First-principles data

compound  symmetry  system  theory  mean atomic volume [Å^3/atom]
AlGaTi  I4_1md  uniaxially strained by +1% along [001]  DFT (PBEsol)  15.3